Simulation summary

Crystal  Symmetry  Functional  Density [g/cm³]  Cohesive energy [eV/atom]  States at Fermi level [per eV per atom]
orthorhombic NbLa₃S₅  Pnma  r²SCAN+rVV10  5.61  6.01  0.463